First-principles data

r²SCAN+rVV10 run on orthorhombic Cs3RbCl4 in Cmmm, no. 65 finished: average Cs Bader charge = 0.85 e, average Rb Bader charge = 0.86 e, average Cl Bader charge = -0.85 e
HSE06 hybrid DFT run on Cd4OF6 in P42/nmc finished: calculated E_g^dir = 3.72 eV, calculated band gap in the presence of spin-orbit coupling = 3.69 eV
r2SCAN meta-GGA run on La3Ni7Si4 in C2/m finished: imaginary part of the dielectric constant due to interband transitions at 0.5 eV = 63, imaginary part of the dielectric constant due to interband transitions at 0.75 eV = 48, imaginary part of the dielectric constant due to interband transitions at 1 eV = 36, imaginary part of the dielectric constant due to interband transitions at 1.25 eV = 29, imaginary part of the dielectric constant due to interband transitions at 1.5 eV = 26, imaginary part of the dielectric constant due to interband transitions at 2 eV = 18
r2SCAN meta-GGA run on orthorhombic CuAgIn in Ima2, no. 46 finished: resistivity–mean free path product along the worst axis = 23.2 ×10⁻¹⁶ Ω m²